We ran PET-OMat-S (machine-learned potential) on N7 Nb4 Ta1 V2 (space group #187) and found that its formation energy is -1.13 eV/atom.

When v_N× in N2 Te1 U2 (space group #164) (30 atoms/cell) is calculated with BEEF-vdW, the DOS near EF (about ±0.4 eV) is 1.649 states/eV per atom, the spin polarization near the Fermi level is 87.24 %, the cell spin magnetic moment is 26.7 Bohr magnetons and the maximum local spin moment is 2.336 Bohr magnetons.

We ran EAM (force field) on the (001) surface of Al (space group Fm-3m) (6.0 Å film) and found that its surface energy is 0.94 J/m². In the lab, Al (Fm-3m) shows a mean surface energy of 1.14 J/m² (in ultra high vacuum or helium).

When Cd substituting for Al in beta1-Cu3Al (space group Fm-3m) (12.5% Cd) is calculated with MS-B86bl, the DOS near EF (about ±0.4 eV) is 0.269 states/eV per atom.

We ran PBEsol on a slab model of the (101) surface of Al3 Fe2 Mn1 (thickness ≈ 8 Å, indexed as {310} in the underlying cubic cell, In substituted for the outermost Al) (remark: doubtful) and found that its magnetization M is 0.84 μ_B/atom.

When Sr3CaZr4O12 (space group Pm) is calculated with PBEsol, the computed band gap is 3.79 eV.

We ran PBEsol on Bi substituting for Pb (site 1 of 2) in Pb3O4 (space group Pbam) (1 in 12) (remark: doubtful: the moment doesn't fit the electron count, so bands are partly filled on this k-mesh) and found that its computed widest DOS gap near the Fermi level EF is 0.234 eV and its computed E_gap (HOMO-LUMO) is 0.000 eV. In experiments on undoped Pb3O4 (red lead, P42/mbc), the band gap is 2.14 eV.

When LaZn2As2 (space group P-3m1) is calculated with SevenNet-0 (machine-learned potential), the bulk modulus B is 67 GPa.

We ran OFR2 on Mo1 S2 Se1 Te1 Ti1 (space group #6) (remark: doubtful: it includes the strain energy of another functional's geometry) and found that its ΔH_mix relative to Mo2S2SeTe (Pm) and Ti2S2SeTe (Pm) is 39.63 meV per atom.

When v_C× (site 2 of 6) in C3 Ge1 Si3 Sn1 (space group #156) (48 atoms per supercell, pure elements as reference) is calculated with HSE06 (remark: doubtful: it includes the strain energy of another functional's geometry), the energy of formation is 2.94 eV.

When Se6 Tl2 Zn3 (space group #146) is calculated with r2SCAN, the arithmetic mean of the Voigt and Reuss shear moduli is 20.38 GPa, the polycrystalline Young's modulus (Hill) is 52.60 GPa, the stiffness matrix element C11 is 74.90 GPa, the stiffness matrix element C12 is 33.40 GPa, the stiffness matrix element C13 is 19.16 GPa and the stiffness matrix element C33 is 84.28 GPa.

When Fe1 O8 Rb1 S2 (space group #147) is calculated with HSEsol (remark: not the ground state), the computed widest DOS gap near the Fermi level EF is 3.658 eV, the computed E_gap (HOMO-LUMO) is 3.658 eV and the maximum local spin moment is 4.235 Bohr magnetons.

When a neutral Te-on-Au antisite in AuSn3Te4 (space group R3m) (32-atom cell) is calculated with vdW-DF3-opt1, the DOS near EF (about ±0.4 eV) is 0.324 states/eV per atom.

We ran HSE06+D3 on ScSeCl (space group Pmmn) and found that its a is 3.749 Å, its lattice parameter b is 5.354 Å, its unit-cell parameter c is 7.581 Å, its crystallographic density Dx is 3.478 g cm⁻³, its mean nearest-neighbor separation is 2.565 Å and its mean Se–neighbor distance (4 nearest neighbors) is 2.690 Å.

When an isolated sheet of Pb1 Te2 Zn1 (space group #160) (1 layer thick) is calculated with MACE-MPA-0+D3(BJ) (machine-learned potential), the formation energy is -0.07 eV/atom.

When CaMg4Sn3 (space group P4/mmm) is calculated with r2SCAN, the formation energy is -0.35 eV/atom.

We ran HSE06 on Hg_Zn in In1 N4 P1 Zn2 (space group #31) (1-in-8 replacement) and found that its a is 6.394 Å, its lattice parameter b is 5.593 Å, its unit-cell parameter c is 5.271 Å, its mean distance between the dopant and its 4 nearest neighbours is 2.230 Å and its volumetric strain based on volume per atom is 2.299 %.

When P_Se in chalcopyrite CuAlSe2 (1-in-16 replacement) is calculated with r2SCAN, the a is 5.569 Å, the unit-cell parameter c is 11.08 Å, the mean distance between the dopant and its 4 nearest neighbours is 2.271 Å and the volumetric strain based on volume per atom is -0.615 %.

We ran HISS+SOC on Ga2AlBN4 (space group P-42m) and found that its computed widest DOS gap near the Fermi level EF is 5.164 eV and its computed E_gap (HOMO-LUMO) is 5.164 eV.

When v_Sr× in Ni2 Si2 Sr1 (space group #139) (25 atoms/cell) is calculated with PBEsol, the DOS near EF (about ±0.4 eV) is 0.622 states/eV per atom.

We ran r2SCAN on Ga1 Se2 Y3 (space group #71) and found that its formation energy is -1.67 eV/atom.

When Ca_La in Al1 Ga3 La2 Pt4 (space group #115) (1-in-8 replacement) is calculated with PBEsol, the DOS near EF (about ±0.4 eV) is 0.620 states/eV per atom.

We ran HSE06+D3(BJ) on P2 Sb12 Se14 Te7 (space group #1) (pair in the close arrangement) (remark: doubtful: it includes the strain energy of another functional's geometry) and found that its binding energy Eb of the defect pair (negative for attraction) is 0.022 eV.

When the (110) surface of Ti3Ru (space group P4/mmm) (4.3 Å film) is calculated with HSE03 (remark: doubtful: it includes the strain energy of another functional's geometry), the surface energy is 2.03 J/m².